Computed values

According to r2SCAN+rVV10 with HSE06 band edges, a film of cubic ZrO2 (110) on cubic MgSe (100) has a VBO (ZrO2 relative to MgSe) of -2.68 eV and a CBO (ZrO2 relative to MgSe) of -0.220 eV.
According to r2SCAN+rVV10, hexagonal Hf (10-10) on top of cubic YZn (110), lattice match 2 has a separation work of 2.77 J m⁻², a minimum atom–atom distance between film and substrate of 2.72 Å and a contact potential difference Φ(Hf) − Φ(YZn) of 0.161 eV.
At the r2SCAN+rVV10 level, Fm-3m Cu(111) on P-6m2 GaSe(0001) shows a minimum atom–atom distance between film and substrate of 2.46 Å and an interface dipole potential step ΔV of 0.874 eV.
According to r2SCAN+rVV10 with HSE06 band edges, a hexagonal Zr (10-10)/orthorhombic CaSO4 (001) stack (remark: this method failed a lab check: a barrier's change between two metals on one substrate) has an electron injection barrier of 2.48 eV and a hole injection barrier of 5.74 eV.
According to r2SCAN+rVV10 with HSE06 band edges, a cubic Cu (111)/tetragonal PdS (110) stack (remark: this method failed a lab check: a barrier's change between two metals on one substrate) has an electron injection barrier of -0.184 eV and a hole injection barrier of 1.07 eV.
At the r2SCAN+rVV10 level, cubic NaBr (100) on top of tetragonal BaHfN2 (001) shows a separation work of 0.627 J m⁻², a minimum atom–atom distance between film and substrate of 2.83 Å and an interface dipole potential step ΔV of 1.97 eV.
According to r2SCAN+rVV10 with HSE06 band edges, a film of tetragonal CuAlS2 (110) on cubic KBr (110) has a VBO (CuAlS2 relative to KBr) of 1.44 eV and a CBO (CuAlS2 relative to KBr) of -0.946 eV.
According to r2SCAN+rVV10, cubic CaSe (100) on top of trigonal CaMg2As2 (10-11) has a separation work of 0.719 J m⁻², a minimum atom–atom distance between film and substrate of 2.58 Å and an interface dipole potential step ΔV of -0.191 eV.